{"compound": "gas-phase reaction Co(C2H4)(CO)2(NO) → Co(C2H4)(CO)(NO) + CO", "method": "PBE0-D3(BJ)", "interatomic distance from cobalt to the carbon atom of the leaving ligand in the reactant [Å]": 1.785, "cumulative Wiberg-Mayer bond order of the leaving ligand to the remaining fragment": 0.71, "compliance-based force constant of the bond that breaks [N/m]": 245, "net Bader charge on the leaving group in the reactant [e]": -0.16, "electronic dissociation energy with fragments kept at their geometries in the reactant [kJ/mol]": 174}
{"compound": "gas-phase reaction Co(CF3)(CO)4 → Co(CF3)(CO)3 + CO", "method": "PBE0-D3(BJ)", "interatomic distance from cobalt to the carbon atom of the leaving ligand in the reactant [Å]": 1.796, "cumulative Wiberg-Mayer bond order of the leaving ligand to the remaining fragment": 0.63, "compliance-based force constant of the bond that breaks [N/m]": 236, "net Bader charge on the leaving group in the reactant [e]": -0.07, "electronic dissociation energy with fragments kept at their geometries in the reactant [kJ/mol]": 178}
{"compound": "gas-phase reaction CoCp(CO)(CNMe) → CoCp(CNMe) + CO", "system": "CNMe: methyl isocyanide", "method": "PBE0-D3(BJ)", "interatomic distance from cobalt to the carbon atom of the leaving ligand in the reactant [Å]": 1.712, "cumulative Wiberg-Mayer bond order of the leaving ligand to the remaining fragment": 1.03, "compliance-based force constant of the bond that breaks [N/m]": 367, "net Bader charge on the leaving group in the reactant [e]": -0.24, "electronic dissociation energy with fragments kept at their geometries in the reactant [kJ/mol]": 165}
{"compound": "the gas-phase reaction CoMe(CO)4 → Co(CO)4 + Me", "method": "PBE0-D3(BJ)", "interatomic distance from cobalt to the carbon atom of the leaving ligand in the reactant [Å]": 2.048, "cumulative Wiberg-Mayer bond order of the leaving ligand to the remaining fragment": 0.56, "compliance-based force constant of the bond that breaks [N/m]": 166, "net Bader charge on the leaving group in the reactant [e]": -0.15, "electronic dissociation energy with fragments kept at their geometries in the reactant [kJ/mol]": 216}